Computed values

r2SCAN predicts that Ca12Al8Sb15As (Pm) has a formation energy per atom of -0.9 eV atom⁻¹. r2SCAN predicts that tetragonal LaAgOTe (P4/mmm, no. 123) has a formation energy per atom of -2.1 eV atom⁻¹. r²SCAN+U gives monoclinic Ag2NiTeO5 (C2/m, no. 12) a formation energy per atom of -0.9 eV atom⁻¹. r2SCAN predicts that triclinic Hg2Mo2O7 (P-1, no. 2) has a formation energy per atom of -1.6 eV atom⁻¹. r2SCAN predicts that orthorhombic PrNiC2 (Amm2, no. 38) has a formation energy per atom of -0.3 eV atom⁻¹. r2SCAN predicts that trigonal MnFe6Ge2 (P-3m1, no. 164) has a formation energy per atom of 0.0 eV atom⁻¹. HSE06 predicts that monoclinic GaHfNbO6 (P2_1/c, no. 14) has a formation energy per atom of -2.8 eV atom⁻¹. r²SCAN+rVV10 gives rhombohedral Sr3SnS4 (R3m, no. 160) a formation energy per atom of -2.0 eV atom⁻¹.